Computed values

ZnCdHg3STe4 (Cm) by PET-OMat-S (machine-learned potential) -> E_f -0.3 eV/atom
Cu2Cr3AsS8 (R-3m), neutral Cr-on-Cu antisite, 28-atom cell by r2SCAN -> density of electronic states g(E) within roughly 0.4 eV on either side of the Fermi level 0.272 states/eV per atom, spin polarisation near the Fermi level 50.77 %, total spin moment ms of the cell 19.52 Bohr magnetons, largest single-site spin moment (m_max) 2.998 Bohr magnetons
monoclinic SrYF5 (C2/m, monoclinic) by r2SCAN50 -> calculated Eg 12.2 eV
cubic Ba2ZrSnO6 (Fm-3m, cubic), neutral Zr_{Sn}, 40-atom supercell, referenced to the pure elements by N12 -> ΔEf -5.0 eV
VIn15 (Immm), close pair by PET-OMat-S (machine-learned potential) (remark: doubtful: the cells may differ in a second way, such as a distortion that only some of them made, so their differences needn't come from the stated change) -> pair binding energy (negative = bound) -0.229 eV
triclinic H8CdC4N6S4 (P-1, triclinic) by B1WC -> calculated largest gap near EF 4.616 eV, calculated electronic gap between occupied and empty levels 4.616 eV
rhombohedral tribarium tungstate (R-3, rhombohedral) by PET-MAD-S 1.6+D3(BJ) (machine-learned potential) -> cell volume per atom 18 Å3/atom
monoclinic Mg2Au2Ag3(100) (C2/m, monoclinic), 13.2 Å thick by PBEsol -> surface energy 1.2 J m-2
cubic Pd2CuAs (Fm-3m, cubic), Au_{Cu}, substitution level 1/8 by r2SCAN -> density of electronic states g(E) within roughly 0.4 eV on either side of the Fermi level 0.393 states/eV per atom
trigonal Ru4Rh(10-11) (P-3m1, trigonal), 9.3 Å thick by HSE06 -> density of electronic states g(E) within roughly 0.2 eV on either side of the Fermi level 0.854 states/eV per atom
trigonal Sr2NiF6 (P-3m1, trigonal) by PBEsol -> G_VRH 37.94 GPa, VRH-averaged elastic modulus E 99.62 GPa, second-order elastic constant C11 134.6 GPa, second-order elastic constant C12 55.28 GPa, second-order elastic constant C13 69.79 GPa, second-order elastic constant C33 141.2 GPa
orthorhombic ordered InP0.5As0.5 (Pmc21, orthorhombic) by evGW0@r2SCAN -> calculated Eg 0.9 eV
trigonal W2MoSiC4 (P3m1, trigonal), neutral Si_{Mo}, 32-atom supercell by LDA -> density of electronic states g(E) within roughly 0.4 eV on either side of the Fermi level 0.485 states/eV per atom
trigonal YAgSe2 (P-3m1, trigonal) by optB88-vdW (remark: doubtful: it includes the strain energy of another functional's geometry) -> E_f -1.3 eV/atom
MoGeSi (P4/nmm), (100) surface, 3.4 Å film by r2SCAN -> electron work function 4.2 eV
hexagonal Cu5In (P-62m, hexagonal), Sn_{In}, substitution level 1/6 by PBEsol -> substitution energy 0.0 eV
tetragonal Mo2RuNi(100) (I4/mmm, tetragonal), 5.7 Å thick by rMS-RPBEl -> density of electronic states g(E) within roughly 0.2 eV on either side of the Fermi level 1.005 states/eV per atom
cubic IrRhZnAl(110) (F-43m, cubic), 10.5 Å thick by PBEsol -> density of electronic states g(E) within roughly 0.2 eV on either side of the Fermi level 0.412 states/eV per atom
tetragonal Sr2CdAl7 (P-4m2, tetragonal) by r2SCAN -> unit cell dimension a 4.446 Å, unit-cell edge length c 11.40 Å, crystallographic density Dx 3.511 g cm⁻³, average nearest-neighbour interatomic distance 2.807 Å, Cd–neighbour distance averaged over the 8 closest atoms 2.933 Å
Fe5Rh (C2/m), (100) surface, 4.3 Å film by PBEsol+DMFT -> largest long-lived d-shell local moment in the paramagnetic state 2.795 Bohr magnetons, highest instantaneous on-site magnetic moment of the d electrons 2.932 Bohr magnetons
rhombohedral W3P2N (R32, rhombohedral) by WC -> density of electronic states g(E) within roughly 0.4 eV on either side of the Fermi level 0.536 states/eV per atom
tetragonal ordered Zr4Mo0.5W0.5Ge3 (I-42m, tetragonal) by HSE06 -> cell volume per atom 18 Å3/atom
monoclinic Ga5Al2P3Sb4 (Cm, monoclinic), Ge_{Ga} (site 3 of 5), substitution level 1/15 by HSE06 (remark: doubtful) -> total spin moment ms of the cell 0.500 Bohr magnetons, largest single-site spin moment (m_max) 0.022 Bohr magnetons
orthorhombic Ga3BP4 (Amm2, orthorhombic) by PBEsol -> G_VRH 43.33 GPa, VRH-averaged elastic modulus E 111.6 GPa, highest phonon frequency at q = 0 for the cell used in the calculation 627.2 cm-1, ΔE_mix vs. P42/mnm GaP and P42/mnm BP 146.1 meV/atom, isotropic Poisson ratio (VRH) 0.288, empirical-model Hv 6.542 GPa